Q: What does r2SCAN give for Ca8PdSnO12 (R-3)?
A: The E_form is -2.68 eV/atom.

Task: estimate the r²SCAN+U result for Rb2V5O10 (P1).
Answer: E_form -2.42 eV/atom

Q: What does r2SCAN give for Hf2MoGe2 (P4/mbm)?
A: The E_form is -0.66 eV/atom.

Task: estimate the r2SCAN result for La3MnAsO3Te (P4/nmm).
Answer: E_form -2.81 eV/atom

Q: What does r2SCAN give for AgZnVO4 (Cc)?
A: The E_form is -1.77 eV/atom.

Task: estimate the r2SCAN result for Na2CuP4O12 (C2/c).
Answer: E_form -2.21 eV/atom

Q: What does HSE06 give for SrAl2S4 (I-4)?
A: The E_form is -1.57 eV/atom.

Q: What does r²SCAN+rVV10 give for CaBiO2I (P21/m)?
A: The E_form is -2.01 eV/atom.

Q: What does r2SCAN give for RbGdPdO3 (C2/m)?
A: The E_form is -2.14 eV/atom.

Task: estimate the r2SCAN result for Pd15Tl3Bi2 (P4/mmm).
Answer: E_form -0.24 eV/atom

Task: estimate the PBE result for Ni2(OH)3Br (P21/m).
Answer: E_form -0.79 eV/atom

Task: estimate the PBE result for Sr3TeO6 (R-3).
Answer: E_form -2.29 eV/atom

Task: estimate the r2SCAN result for NpRh2GaSi (P4/nmm).
Answer: E_form -0.93 eV/atom

Q: What does r2SCAN give for K2Cu3RhO6 (R-3m)?
A: The E_form is -1.05 eV/atom.

Task: estimate the r²SCAN+U result for KCo2F6 (F-43m).
Answer: E_form -2.45 eV/atom

Task: estimate the r2SCAN result for Ba2CdTe3 (Pnma).
Answer: E_form -1.59 eV/atom

Q: What does r²SCAN+U+rVV10 give for MnCrI4 (P21212)?
A: The E_form is -0.66 eV/atom.

Task: estimate the PBE+U result for ordered Mg0.5Cd0.5MnO2 (Cmmm).
Answer: E_form -2.02 eV/atom

Q: What does PBE give for La2Be2O4Te (C222)?
A: The E_form is -2.63 eV/atom.

Q: What does r²SCANh give for BeWN2 (Pnnm)?
A: The E_form is -0.90 eV/atom.

Q: What does PBE give for ThAsS (P4/nmm)?
A: The E_form is -1.56 eV/atom.

Q: What does r2SCAN give for UAlSi (I-4m2)?
A: The E_form is -0.34 eV/atom.

Q: What does r2SCAN give for NaCaP (P4/nmm)?
A: The E_form is -0.96 eV/atom.

Task: estimate the r²SCAN+U result for BiFeO3 (Cm).
Answer: E_form -1.40 eV/atom

Task: estimate the r²SCAN+rVV10 result for CaTh2I6 (P-3m1).
Answer: E_form -1.41 eV/atom

Q: What does r2SCAN give for Rb2Pb2O3 (I213)?
A: The E_form is -1.40 eV/atom.

Task: estimate the PBE result for ZrGa4 (I4/mmm).
Answer: E_form -0.36 eV/atom

Task: estimate the r2SCAN result for Ba2OI2 (Ibam).
Answer: E_form -2.49 eV/atom

Q: What does r2SCAN give for CeRu2B2C (I4/mmm) (no spin)?
A: The E_form is -0.40 eV/atom.

Task: estimate the r²SCAN+rVV10 result for KMo2O4 (P-1).
Answer: E_form -2.11 eV/atom

Task: estimate the r2SCAN result for CaEu2H4Br2 (I4/mmm).
Answer: E_form -1.25 eV/atom

Q: What does r2SCAN give for Cs4Sr(O2)3 (P-6m2)?
A: The E_form is -1.15 eV/atom.